Calculated properties

cyclo[C(C(CH2)(CH3))CHCHC(CH3)CHCH]* + O* → cyclo[C(C(CH)(CH3))CHCHC(CH3)CHCH]* + OH* on Ru(10-11); optB88-vdW//rev-vdW-DF2 (remark: the same calculation in rev-vdW-DF2 missed its lab check); activation barrier from the separately adsorbed reactants: 1.42 eV
surface step CH3CCHCCH* + O* → CH2CCHCCH* + OH* on the (321) face of molybdenum; rev-vdW-DF2 (remark: this method missed its lab check); activation barrier from the separately adsorbed reactants: 1.60 eV